Relaxed structures from a DFT study of Al on Si's site next to a vacancy of O in HfSiO4 (I41/amd)

They can include metastable forms and reference structures, such as a clean host or a free molecule. Learned potentials proposed many of the starting structures, and made any amorphous part.

A periodic cell (AlHf30O119Si29, charge -1), relaxed in DD-r2SCAN (26.9% exact exchange):
179
Lattice="9.8282 3.2761 8.9057 3.2761 -9.8282 -8.9057 -3.2761 9.8282 -8.9057" pbc="T T T"
O 0.005 1.206 -15.907
Si 0.002 -0.001 -14.84
O 1.208 -3.277 -14.426
O 1.208 -0.004 -13.771
Hf 3.282 0.01 -13.355
Si 0.007 3.276 -13.364
O 3.275 -2.067 -12.943
O 3.281 2.069 -12.937
O -0.002 2.067 -12.296
O 0.001 4.482 -12.292
Si 3.276 -3.276 -11.877
Si 3.277 3.279 -11.875
O 2.068 0.001 -11.456
O 4.48 0.002 -11.451
O -2.068 6.552 -11.454
O 2.069 -3.28 -10.81
O 4.481 -3.276 -10.809
O 2.064 3.272 -10.81
O 4.469 3.294 -10.789
Si 3.276 -6.554 -10.391
Si 3.274 0.001 -10.385
Hf 6.552 3.244 -10.396
Hf 0.001 3.272 -10.394
O 6.548 -1.214 -9.963
O 0.006 1.202 -9.985
O 0.002 5.346 -9.975
O 6.549 1.194 -9.923
O 3.287 -7.758 -9.321
O 3.27 -5.344 -9.326
O 3.272 -1.209 -9.321
O 3.276 1.208 -9.317
O 3.265 5.35 -9.319
Hf 3.275 -3.276 -8.908
Si 6.546 -0.024 -8.883
Hf 3.28 3.279 -8.906
Si 0.001 6.553 -8.906
O 1.207 -3.286 -8.494
O 5.34 -3.271 -8.492
O 1.209 3.281 -8.494
O 5.337 3.282 -8.469
O 7.767 3.278 -8.469
O 5.342 -6.546 -7.853
O 1.208 -0.004 -7.852
O 5.338 -0.02 -7.818
O 7.757 -0.018 -7.82
O -1.206 6.554 -7.838
O 1.208 6.555 -7.838
Hf 3.29 -6.554 -7.417
Si 6.548 -3.273 -7.425
Hf 3.261 0 -7.41
Si 0.003 3.281 -7.425
Si 6.552 3.272 -7.415
Hf 3.278 6.56 -7.421
O 3.271 -4.483 -7.006
O 3.271 -2.071 -7.005
O 3.274 2.073 -7.001
O 9.832 2.067 -7.001
O 3.272 4.49 -7.002
O 6.536 -4.475 -6.357
O 6.552 -2.07 -6.35
O 0.016 2.078 -6.357
O -0.001 4.489 -6.357
O 0.001 8.62 -6.354
O 6.551 2.064 -6.346
O 6.554 4.477 -6.342
Hf 6.605 -6.548 -5.95
Si 3.271 -3.278 -5.937
Hf 6.548 -0.004 -5.928
Si 3.277 3.281 -5.936
Hf 6.556 6.547 -5.941
Hf 0.001 6.555 -5.936
O 4.485 -6.55 -5.526
O 2.064 0 -5.524
O 4.48 -0.001 -5.511
O 8.62 -0.001 -5.515
O 2.071 6.561 -5.522
O 4.486 6.561 -5.525
O 8.62 6.553 -5.522
O 2.065 -3.28 -4.868
O 4.478 -3.273 -4.868
O 8.619 -3.289 -4.869
O 2.071 3.285 -4.867
O 4.485 3.278 -4.868
O 8.622 3.272 -4.867
O 2.067 9.845 -4.864
Hf 6.549 -3.284 -4.456
Si 3.263 0.002 -4.454
Hf 0.002 3.27 -4.456
Si 3.279 6.574 -4.452
Si 9.83 -0.016 -4.45
Hf 6.553 3.275 -4.443
O 6.542 -5.338 -4.03
O 6.551 -1.211 -4.034
O 0.01 1.213 -4.031
O 6.55 1.205 -4.03
O 0 5.344 -4.039
O 6.553 5.347 -4.036
O 6.554 7.762 -4.04
O 3.27 -1.206 -3.384
O 9.831 -1.227 -3.388
O 3.272 1.21 -3.386
O 9.829 1.196 -3.386
O 3.281 5.355 -3.394
O 3.277 7.777 -3.385
Hf 3.274 -3.276 -2.969
Hf 9.828 -3.34 -2.971
Si 6.55 -0.004 -2.965
Hf 3.278 3.284 -2.971
Hf 9.828 3.269 -2.969
Si 6.554 6.557 -2.97
Hf 3.275 9.907 -2.958
O 5.343 -3.268 -2.55
O 7.759 -3.288 -2.552
O 11.897 -3.292 -2.554
O 1.206 3.284 -2.555
O 5.347 3.279 -2.549
O 7.758 3.275 -2.549
O 5.347 9.828 -2.546
O 1.21 -0.006 -1.903
O 5.341 -0.005 -1.901
O 7.76 -0.008 -1.902
O 5.347 6.557 -1.903
O 7.762 6.557 -1.905
Si 6.552 -3.273 -1.483
Hf 3.273 0.003 -1.486
Hf 9.827 -0.022 -1.492
Si 6.552 3.277 -1.47
Hf 3.277 6.568 -1.497
Si 6.552 9.828 -1.48
O 9.83 -4.503 -1.106
O 3.275 -2.069 -1.068
O 9.831 -2.09 -1.07
O 3.266 2.072 -1.08
O 9.836 2.058 -1.081
O 3.269 4.49 -1.082
O 6.557 -2.066 -0.414
O 6.551 2.059 -0.422
O 6.554 4.493 -0.42
O 6.554 8.622 -0.412
O 6.55 11.035 -0.412
Hf 13.101 -6.55 0
Si 9.833 -3.303 -0.014
Hf 6.552 0.014 0.007
Si 3.273 3.282 -0.013
Si 9.83 3.267 -0.013
Hf 6.551 6.545 0.001
O 2.068 -0.001 0.415
O 4.48 -0.001 0.414
O 8.623 -0.01 0.411
O 4.479 6.559 0.414
O 8.625 6.557 0.412
O 4.484 3.275 1.036
O 8.618 3.268 1.036
O 8.625 -3.303 1.056
O 11.038 -3.304 1.058
Si 3.275 0 1.484
Si 9.828 -0.007 1.481
Hf 6.551 9.829 1.488
Hf 6.551 3.286 1.561
O 6.553 -1.204 1.913
O 6.552 1.201 1.894
O 6.552 5.378 1.879
O 6.554 7.775 1.913
O 9.826 -1.217 2.545
O 9.83 1.197 2.549
O 3.271 1.204 2.551
Si 6.552 0.013 2.978
Hf 9.774 3.277 2.954
Si 6.552 6.559 2.969
O 5.314 3.342 3.332
O 7.789 3.342 3.332
O 7.761 0.016 4.041
O 7.761 6.54 4.036
Hf 9.82 0.007 4.453
Al 6.551 3.53 4.578
O 9.823 2.067 4.873
O 6.552 2.101 5.616
Si 9.827 3.277 5.936
O 8.634 3.292 7.021

A periodic cell (AlHf30O119Si29, charge +1), relaxed in r2SCAN:
179
Lattice="9.8719 3.2906 8.956 3.2906 -9.8719 -8.956 -3.2906 9.8719 -8.956" pbc="T T T"
O -0.003 1.214 -16.013
Si -0.003 0.01 -14.924
O 1.222 -3.259 -14.501
O 1.212 0.013 -13.849
Si -0.005 3.303 -13.451
Hf 3.277 0 -13.42
O 3.288 -2.075 -13.011
O 3.334 2.069 -13.012
O -0.011 2.092 -12.368
O 0 4.512 -12.365
Si 3.288 -3.292 -11.939
Hf -0.002 0.033 -11.939
Si 3.319 3.292 -11.949
O 2.075 0.011 -11.522
O 4.505 -0.019 -11.493
O -2.074 6.589 -11.516
O 2.068 -3.292 -10.864
O 4.501 -3.298 -10.863
O 2.106 3.271 -10.864
O 4.556 3.345 -10.892
Si 3.285 -6.578 -10.457
Hf 0.009 3.305 -10.462
Si 3.281 -0.003 -10.435
Hf 6.581 3.144 -10.368
O 6.58 -1.26 -10.006
O 0.012 1.235 -10.046
O 0.009 5.376 -10.035
O 6.581 1.148 -9.946
O 3.297 -7.799 -9.389
O 3.278 -5.367 -9.379
O 3.267 -1.218 -9.362
O 3.307 1.217 -9.367
O 3.283 5.357 -9.379
Hf 3.287 -3.292 -8.951
Si 0.005 0.026 -8.964
Hf 3.282 3.284 -8.955
Si 0.008 6.587 -8.953
Si 6.58 -0.081 -8.896
O 1.187 -3.284 -8.543
O 5.362 -3.299 -8.54
O 1.219 3.308 -8.543
O 5.372 3.266 -8.528
O 7.793 3.267 -8.526
O 5.356 -6.588 -7.897
O 1.212 0.016 -7.886
O -1.205 6.59 -7.875
O 1.229 6.586 -7.882
O 5.359 -0.055 -7.843
O 7.803 -0.049 -7.845
Hf 3.291 -6.582 -7.476
Si 6.581 -3.296 -7.47
Si 0 3.308 -7.47
Hf 3.298 6.566 -7.477
Hf 3.274 -0.007 -7.446
Si 6.581 3.27 -7.439
O 3.27 -4.509 -7.054
O 3.277 -2.084 -7.047
O 3.293 2.077 -7.047
O 9.875 2.082 -7.039
O 3.299 4.507 -7.048
O 6.567 -4.502 -6.392
O 6.6 -2.091 -6.38
O 0.009 2.099 -6.392
O 6.582 2.056 -6.374
O -0.01 4.518 -6.387
O 6.575 4.491 -6.379
O 0.019 8.661 -6.386
Hf 6.603 -6.574 -5.992
Si 3.278 -3.297 -5.973
Hf 6.575 -0.017 -5.951
Si 3.299 3.288 -5.971
Hf 0.009 6.59 -5.966
Hf 6.587 6.569 -5.998
O 4.496 -6.582 -5.566
O 2.071 -0.012 -5.557
O 2.09 6.601 -5.563
O 4.508 6.604 -5.583
O 8.647 6.588 -5.574
O 4.502 -0.009 -5.537
O 8.658 0.029 -5.536
O 2.067 -3.299 -4.893
O 4.494 -3.288 -4.899
O 8.68 -3.338 -4.854
O 2.083 3.296 -4.899
O 4.511 3.279 -4.892
O 8.654 3.302 -4.891
O 2.08 9.821 -4.833
Hf 6.562 -3.314 -4.492
Si 3.275 -0.009 -4.478
Si 9.878 0.069 -4.483
Hf 0.018 3.287 -4.485
Hf 6.581 3.283 -4.461
Si 3.304 6.574 -4.485
O 6.55 -5.361 -4.057
O 6.594 -1.233 -4.064
O 0.026 1.227 -4.055
O 6.578 1.204 -4.057
O -0.006 5.368 -4.063
O 6.575 5.359 -4.063
O 6.587 7.791 -4.074
O 3.275 -1.219 -3.395
O 9.876 -1.151 -3.394
O 3.274 1.203 -3.399
O 9.876 1.251 -3.385
O 3.31 5.35 -3.423
O 3.298 7.769 -3.386
Hf 3.29 -3.29 -2.984
Hf 9.873 -3.11 -3.002
Si 6.58 -0.016 -2.999
Hf 3.288 3.277 -2.991
Si 6.585 6.58 -2.994
Hf 3.289 9.823 -2.905
O 5.37 -3.293 -2.579
O 7.808 -3.299 -2.579
O 11.934 -3.28 -2.575
O 5.365 3.249 -2.551
O 1.206 3.299 -2.58
O 7.793 3.261 -2.55
O 5.368 9.855 -2.535
O 1.179 -0.02 -1.903
O 5.367 -0.022 -1.918
O 7.795 -0.014 -1.918
O 5.373 6.587 -1.912
O 7.8 6.592 -1.916
Si 6.585 -3.313 -1.51
Hf 3.265 -0.002 -1.503
Hf 9.88 0.051 -1.465
Si 6.578 3.257 -1.471
Hf 3.292 6.545 -1.499
Si 6.589 9.88 -1.477
O 9.872 -4.541 -1.25
O 3.303 -2.068 -1.068
O 9.86 -2.08 -1.085
O 3.267 2.062 -1.09
O 9.882 2.096 -1.077
O 3.274 4.489 -1.098
O 6.59 -2.092 -0.437
O 6.581 2.055 -0.357
O 6.578 4.509 -0.436
O 6.599 8.67 -0.395
O 6.567 11.099 -0.407
Si 9.87 -3.367 -0.074
Hf 6.573 -0.042 -0.077
Hf 0.011 0.011 0.007
Si 3.274 3.278 -0.018
Hf 6.586 6.604 -0.018
O 2.092 -0.003 0.416
O 4.536 0.034 0.429
O 8.622 0.045 0.426
O 4.507 6.571 0.411
O 8.661 6.597 0.406
O 8.657 -3.361 1.012
O 11.077 -3.365 1.017
O 4.503 3.294 1.028
O 8.648 3.313 1.037
Si 3.308 0.006 1.495
Si 9.848 0.005 1.498
Hf 6.574 3.406 1.476
Hf 6.591 9.881 1.506
O 6.588 -1.146 1.861
O 6.585 5.421 1.865
O 6.587 7.819 1.954
O 6.581 1.405 2.358
O 9.849 -1.232 2.544
O 3.305 1.212 2.576
O 9.848 1.207 2.583
Si 6.582 -0.065 3.045
Hf 9.836 3.309 2.969
Si 6.583 6.578 2.995
O 5.302 3.416 3.351
O 7.85 3.419 3.358
Al 6.575 2.499 4.036
O 7.793 -0.056 4.124
O 7.777 6.541 4.103
Hf 9.881 -0.004 4.493
O 9.825 2.071 4.904
O 6.58 2.058 5.682
Si 9.839 3.297 5.964
O 8.603 3.349 7.021

A periodic cell (AlHf30O119Si29, net moment 1 μB), relaxed in r2SCAN:
179
Lattice="9.8719 3.2906 8.956 3.2906 -9.8719 -8.956 -3.2906 9.8719 -8.956" pbc="T T T"
O 0.002 1.213 -16.005
Si 0.002 0.001 -14.925
O 1.219 -3.281 -14.505
O 1.216 0.002 -13.849
Hf 3.295 0.009 -13.431
Si -0.001 3.297 -13.444
O 3.295 -2.073 -13.016
O 3.305 2.077 -13.011
O -0.004 2.083 -12.366
O 0 4.508 -12.361
Si 3.289 -3.289 -11.943
Hf 0.004 0.011 -11.945
Si 3.301 3.295 -11.942
O 2.081 0.007 -11.524
O 4.51 0 -11.514
O -2.079 6.582 -11.519
O 2.072 -3.291 -10.868
O 4.503 -3.292 -10.867
O 2.086 3.285 -10.864
O 4.522 3.336 -10.866
Si 3.288 -6.581 -10.453
Hf 0.001 3.295 -10.457
Si 3.292 0.003 -10.444
Hf 6.58 3.204 -10.37
O 6.58 -1.234 -10.027
O 0.013 1.222 -10.046
O 6.58 1.179 -9.959
O 0.002 5.369 -10.033
O 3.297 -7.796 -9.378
O 3.282 -5.366 -9.379
O 3.286 -1.213 -9.37
O 3.306 1.221 -9.371
O 3.281 5.369 -9.374
Hf 3.292 -3.289 -8.958
Si 0.008 0.008 -8.969
Hf 3.282 3.296 -8.952
Si 0.001 6.582 -8.955
Si 6.579 -0.056 -8.918
O 1.212 -3.294 -8.544
O 5.364 -3.288 -8.539
O 1.215 3.3 -8.542
O 5.365 3.281 -8.514
O 7.797 3.278 -8.513
O 5.358 -6.581 -7.896
O 1.22 0.006 -7.892
O 5.363 -0.042 -7.852
O 7.798 -0.039 -7.853
O -1.214 6.584 -7.879
O 1.216 6.581 -7.879
Hf 3.294 -6.581 -7.467
Si 6.579 -3.293 -7.465
Hf 3.282 -0.002 -7.452
Si -0.001 3.297 -7.467
Hf 3.292 6.585 -7.467
Si 6.581 3.277 -7.437
O 3.28 -4.506 -7.05
O 3.283 -2.079 -7.046
O 3.29 2.077 -7.044
O 9.876 2.075 -7.042
O 3.29 4.507 -7.047
O 6.566 -4.504 -6.39
O 6.592 -2.087 -6.375
O 0.011 2.086 -6.391
O 6.581 2.06 -6.372
O -0.012 4.509 -6.386
O 6.581 4.495 -6.372
O 0.007 8.657 -6.386
Hf 6.603 -6.582 -5.994
Si 3.281 -3.293 -5.971
Hf 6.578 -0.013 -5.95
Si 3.294 3.292 -5.971
Hf 0.006 6.585 -5.969
Hf 6.582 6.574 -5.981
O 4.5 -6.578 -5.561
O 2.074 -0.002 -5.556
O 2.079 6.583 -5.556
O 4.508 6.586 -5.566
O 8.651 6.586 -5.563
O 4.504 -0.005 -5.541
O 8.658 0.007 -5.542
O 2.07 -3.295 -4.893
O 4.497 -3.289 -4.895
O 8.668 -3.334 -4.871
O 2.079 3.297 -4.895
O 4.508 3.289 -4.894
O 8.658 3.291 -4.894
O 2.08 9.901 -4.882
Hf 6.566 -3.302 -4.481
Si 3.28 -0.001 -4.477
Si 9.876 0.021 -4.479
Hf 0.01 3.286 -4.483
Hf 6.583 3.288 -4.463
Si 3.296 6.594 -4.482
O 6.579 -5.361 -4.057
O 6.589 -1.222 -4.054
O -0.001 1.22 -4.059
O -0.008 5.366 -4.062
O 6.581 5.369 -4.063
O 6.577 7.799 -4.067
O 6.581 1.21 -4.05
O 3.282 -1.215 -3.398
O 9.876 -1.202 -3.402
O 3.282 1.214 -3.402
O 9.875 1.221 -3.395
O 3.298 5.373 -3.411
O 3.295 7.808 -3.408
Hf 3.285 -3.289 -2.983
Hf 9.87 -3.216 -2.987
Si 6.582 -0.006 -2.977
Hf 3.291 3.293 -2.99
Si 6.582 6.586 -2.989
Hf 3.29 9.904 -2.966
O 5.367 -3.285 -2.57
O 7.8 -3.297 -2.567
O 11.939 -3.298 -2.571
O 1.207 3.296 -2.577
O 5.367 3.29 -2.567
O 7.797 3.292 -2.567
O 5.363 9.869 -2.556
O 1.2 -0.009 -1.906
O 5.365 -0.007 -1.907
O 7.801 -0.008 -1.907
O 5.369 6.585 -1.911
O 7.798 6.589 -1.914
Si 6.58 -3.288 -1.492
Hf 3.286 -0.001 -1.497
Hf 9.872 0.017 -1.479
Si 6.582 3.291 -1.487
Hf 3.292 6.578 -1.504
Si 6.579 9.872 -1.485
O 9.872 -4.53 -1.17
O 3.289 -2.076 -1.074
O 9.872 -2.091 -1.085
O 3.273 2.073 -1.091
O 9.886 2.081 -1.086
O 3.277 4.504 -1.093
O 6.585 -2.074 -0.414
O 6.582 2.07 -0.423
O 6.582 4.512 -0.423
O 6.585 8.66 -0.405
O 6.566 11.091 -0.413
Si 9.873 -3.337 -0.037
Hf 0.007 0.005 0.003
Hf 6.578 0.009 0.006
Si 3.28 3.289 -0.017
Hf 6.581 6.578 -0.002
O 2.075 -0.005 0.416
O 4.502 0 0.414
O 8.66 0.001 0.413
O 4.504 6.581 0.415
O 8.659 6.587 0.411
O 8.66 -3.337 1.044
O 11.084 -3.337 1.045
O 4.5 3.287 1.037
O 8.659 3.291 1.04
Si 3.29 -0.002 1.493
Si 9.872 -0.005 1.492
Hf 6.579 3.298 1.518
Hf 6.583 9.871 1.5
O 6.585 -1.212 1.922
O 6.581 1.213 1.905
O 6.581 5.385 1.888
O 6.584 7.804 1.938
O 9.864 -1.227 2.557
O 3.282 1.211 2.567
O 9.878 1.206 2.568
Si 6.582 0.012 2.993
Hf 9.844 3.292 2.964
Si 6.58 6.57 2.987
O 5.321 3.339 3.33
O 7.837 3.339 3.332
O 7.793 0.029 4.074
O 7.783 6.539 4.084
Hf 9.867 0.005 4.481
Al 6.579 3.351 4.502
O 9.855 2.075 4.902
O 6.58 2.122 5.704
Si 9.859 3.295 5.97
O 8.637 3.335 7.045

A periodic cell (AlHf30O119Si29, charge -1), relaxed in r2SCAN:
179
Lattice="9.8719 3.2906 8.956 3.2906 -9.8719 -8.956 -3.2906 9.8719 -8.956" pbc="T T T"
O 0.005 1.214 -15.999
Si 0.003 -0.001 -14.924
O 1.216 -3.291 -14.509
O 1.216 -0.004 -13.847
Hf 3.297 0.01 -13.431
Si 0.007 3.29 -13.44
O 3.29 -2.074 -13.018
O 3.295 2.076 -13.012
O -0.002 2.074 -12.363
O 0.001 4.505 -12.359
Si 3.29 -3.291 -11.944
Si 3.291 3.293 -11.942
O 2.075 0.001 -11.523
O 4.502 0.001 -11.518
O -2.075 6.581 -11.52
O 2.076 -3.294 -10.869
O 4.503 -3.291 -10.868
O 2.071 3.287 -10.869
O 4.492 3.309 -10.85
Si 3.291 -6.583 -10.45
Hf 0.001 3.287 -10.453
Hf 6.581 3.256 -10.455
Si 3.288 0.001 -10.444
O 6.577 -1.222 -10.021
O 0.005 1.21 -10.043
O 6.577 1.2 -9.982
O 0.002 5.368 -10.033
O 3.302 -7.795 -9.372
O 3.284 -5.366 -9.377
O 3.286 -1.216 -9.372
O 3.291 1.215 -9.368
O 3.279 5.371 -9.371
Hf 3.29 -3.291 -8.959
Hf 3.295 3.294 -8.956
Si 0.001 6.582 -8.956
Si 6.575 -0.025 -8.933
O 1.214 -3.3 -8.544
O 5.361 -3.286 -8.541
O 1.217 3.296 -8.544
O 5.359 3.297 -8.519
O 7.804 3.293 -8.519
O 5.363 -6.576 -7.896
O 1.215 -0.004 -7.895
O 5.359 -0.02 -7.86
O 7.794 -0.018 -7.863
O -1.213 6.583 -7.88
O 1.216 6.584 -7.88
Hf 3.305 -6.583 -7.459
Si 6.577 -3.287 -7.467
Hf 3.275 0 -7.452
Si 0.003 3.295 -7.467
Si 6.582 3.287 -7.457
Hf 3.293 6.589 -7.463
O 3.285 -4.505 -7.048
O 3.285 -2.079 -7.046
O 3.289 2.08 -7.043
O 9.875 2.074 -7.042
O 3.287 4.512 -7.043
O 6.565 -4.497 -6.391
O 6.582 -2.077 -6.384
O 0.016 2.085 -6.391
O 6.58 2.071 -6.381
O -0.001 4.511 -6.391
O 6.583 4.499 -6.376
O 0.002 8.656 -6.388
Hf 6.636 -6.577 -5.984
Si 3.285 -3.292 -5.97
Hf 6.577 -0.004 -5.961
Si 3.292 3.296 -5.97
Hf 0.002 6.584 -5.97
Hf 6.585 6.575 -5.976
O 4.507 -6.579 -5.559
O 2.071 0 -5.557
O 2.078 6.589 -5.555
O 4.508 6.589 -5.559
O 8.656 6.583 -5.555
O 4.503 -0.001 -5.544
O 8.657 -0.001 -5.548
O 2.072 -3.295 -4.894
O 4.499 -3.287 -4.894
O 8.656 -3.303 -4.894
O 2.079 3.299 -4.893
O 4.507 3.293 -4.894
O 8.658 3.287 -4.893
O 2.074 9.889 -4.889
Hf 6.578 -3.298 -4.481
Si 3.278 0.002 -4.479
Si 9.873 -0.014 -4.475
Hf 0.003 3.284 -4.481
Hf 6.582 3.29 -4.469
Si 3.294 6.602 -4.477
O 6.572 -5.359 -4.055
O 6.581 -1.219 -4.058
O 0.009 1.22 -4.056
O 6.58 1.212 -4.055
O -0.001 5.366 -4.063
O 6.582 5.369 -4.06
O 6.582 7.798 -4.065
O 3.284 -1.213 -3.401
O 9.874 -1.233 -3.406
O 3.287 1.218 -3.403
O 9.873 1.204 -3.403
O 3.295 5.376 -3.411
O 3.292 7.812 -3.402
Hf 9.872 -3.35 -2.988
Hf 3.288 -3.29 -2.986
Si 6.579 -0.005 -2.982
Hf 3.293 3.299 -2.987
Hf 9.872 3.284 -2.986
Si 6.583 6.586 -2.987
Hf 3.289 9.952 -2.974
O 5.365 -3.282 -2.567
O 7.796 -3.304 -2.568
O 11.947 -3.307 -2.57
O 1.214 3.298 -2.571
O 5.369 3.293 -2.565
O 7.794 3.29 -2.565
O 5.369 9.872 -2.562
O 1.217 -0.007 -1.912
O 5.363 -0.005 -1.91
O 7.796 -0.008 -1.911
O 5.369 6.586 -1.912
O 7.799 6.586 -1.914
Si 6.581 -3.288 -1.492
Hf 3.288 0.003 -1.495
Hf 9.871 -0.021 -1.5
Si 6.582 3.291 -1.478
Hf 3.291 6.597 -1.506
Si 6.581 9.871 -1.489
O 9.874 -4.526 -1.119
O 3.29 -2.076 -1.076
O 9.875 -2.097 -1.079
O 3.281 2.079 -1.088
O 9.879 2.066 -1.089
O 3.284 4.512 -1.09
O 6.586 -2.073 -0.415
O 6.58 2.066 -0.422
O 6.583 4.515 -0.42
O 6.583 8.658 -0.412
O 6.578 11.086 -0.412
Hf 13.159 -6.579 0
Si 9.877 -3.32 -0.016
Hf 6.581 0.015 0.006
Si 3.287 3.297 -0.013
Si 9.873 3.282 -0.012
Hf 6.58 6.574 0.001
O 2.075 -0.001 0.416
O 4.502 -0.001 0.415
O 8.659 -0.01 0.411
O 4.502 6.588 0.414
O 8.661 6.586 0.412
O 4.507 3.29 1.045
O 8.654 3.283 1.046
O 8.661 -3.32 1.063
O 11.09 -3.321 1.064
Si 3.289 0 1.493
Si 9.872 -0.007 1.489
Hf 6.58 9.873 1.497
Hf 6.58 3.301 1.571
O 6.582 -1.211 1.921
O 6.581 1.21 1.905
O 6.581 5.399 1.889
O 6.583 7.811 1.922
O 9.87 -1.225 2.56
O 3.286 1.212 2.568
O 9.873 1.204 2.565
Si 6.581 0.013 2.995
Hf 9.815 3.292 2.971
Si 6.581 6.588 2.986
O 5.336 3.357 3.353
O 7.825 3.358 3.353
O 7.797 0.016 4.066
O 7.797 6.569 4.061
Hf 9.864 0.007 4.479
Al 6.581 3.554 4.61
O 9.866 2.074 4.899
O 6.581 2.108 5.647
Si 9.87 3.292 5.969
O 8.669 3.307 7.061
